DFT results

When NiRe<sub>2</sub>O<sub>8</sub> (P-3m1, No. 164) (biaxially strained by +3% in the (0001) plane, cell otherwise fixed) is calculated with mBJ, the maximum local spin moment is 1.839 Bohr magnetons.